DFT results

Compound & System & Method & Remark & Result \\
\hline
elementary step Hf(NH$_{2}$)F$_{4}$* → Hf(NH$_{2}$)F$_{3}$* + F* at the Hf/N-terminated (100) surface of HfN & - & optB88-vdW//rev-vdW-DF2 & this method puts whole depositions too far uphill & ΔE$_{rxn}$ (species adsorbed separately) 0.49 eV \\
decomposition of adsorbed SiH$_{2}$F to adsorbed SiHF and adsorbed H on silicon-terminated HfSi(210) (indexed with b < c < a) & - & rev-vdW-DF2 & not checked against measurements & ΔE$_{rxn}$ (species adsorbed separately) 0.11 eV \\
adsorbed SiH$_{4}$ reacting with adsorbed Br to give adsorbed SiH$_{3}$ plus adsorbed HBr on the Si-terminated (10-12) surface of TaSi$_{2}$ precovered with 7.9 Br per nm² & cell cross-section 1.53 nm^2 & RPBE//rev-vdW-DF2 & not checked against measurements; the surface itself rearranges; it may split as it lands; the layer rearranges into a higher form than its reference, and a lower one may exist; an adsorbed state may be short-lived; the layer has a lower arrangement that the search missed; may include a further rebuilding of the surface & ΔE$_{rxn}$ (species adsorbed separately) 0.51 eV \\
CH$_{3}$CH$_{2}$CH* → CH$_{3}$CH$_{2}$C* + H* on the Si-terminated Mo$_{5}$Si$_{3}$(110) surface & - & r²SCAN+rVV10//rev-vdW-DF2 & not checked against measurements & ΔE$_{rxn}$ (species adsorbed separately) -0.37 eV \\
GaN(0001) (0.75 ML NH$_{2}$ + 0.25 ML NH$_{3}$, occupying all Ga top sites) & etch step *Ga + *NH2 + HF(g) + HF(g) → *Ga-F + HF(g) + NH3(g) (HF turning NH2 into NH3, with a second HF as the proton's relay), 1.05 nm^2 surface supercell & rev-vdW-DF2//r²SCAN+rVV10 & not checked against measurements; the polar slab has an unscreened field & ΔE$_{rxn}$ (separated reactants → separated products) -1.25 eV; best-site net reaction energy including product desorption, relative to the separated reactants -1.25 eV; energy of reaction from the isolated reactants to the adsorbed products, without desorption -0.38 eV \\
amorphous ZrSiO$_{4}$ network & reaction Si-O + NH3 → Si-NH2 + H-O of one molecule with one Si-O bond, single site picked for low TS energy, d(Si–O) = 1.67 Å, attacked Si coordination 4 O, leaving O coordination 1 Si + 2 Zr, angles to the bond at that O = 98°, 105° & r²SCAN+rVV10 & this method missed its lab check on reaction energies; a learned potential made the glass; other bonds change too; the search is unsure in glasses with a metal & reaction energy relative to the gas-phase molecule and the pristine glass (negative = exothermic) -0.85 eV \\
unmodified (-111) face of monoclinic-phase ZrO$_{2}$ & ligand transfer O* + COF2 → O-COF* + F*, which hands F to a top Zr atom (originally bonded to 6 O), 1.33 nm^2 surface supercell & r²SCAN+rVV10 & not checked against measurements; the ligand ends on another atom & E(product) − E(separated reactants) -2.91 eV \\
surface step Al(C$_{2}$H$_{5}$)$_{3}$Br* → Al(C$_{2}$H$_{5}$)$_{2}$Br* + C$_{2}$H$_{5}$* on Al-terminated ZrAl$_{3}$(110) with the D0₂₃ structure & - & rev-vdW-DF2 & this method puts whole depositions too far uphill & ΔE$_{rxn}$ (species adsorbed separately) -0.70 eV \\